Calculated properties

crystal & space group & theory & remark & highest optical phonon frequency at Γ [1/cm] \\
\hline
Y2Co3Al & R-3m, #166 & r2SCAN meta-GGA & without LO-TO splitting & 363 \\